{"compound": "Cl-terminated Si(111) (one Cl per surface Si atom)", "system": "one impact of a neutral 50 eV Ar atom, normal incidence, aimed 0.1 Å from the highest Si atom, on a line passing 0.10 Å from an Cl 2.1 Å above the top and 0.10 Å from an Si at the top, slab at 0 K", "method": "DFT-r2SCAN", "remark": "not checked against measurements; the slab is thin for this impact; one trajectory, not a mean", "E_final − E_initial (relaxed slab + outgoing species at rest vs. untouched slab + free projectile) [eV]": 7.26}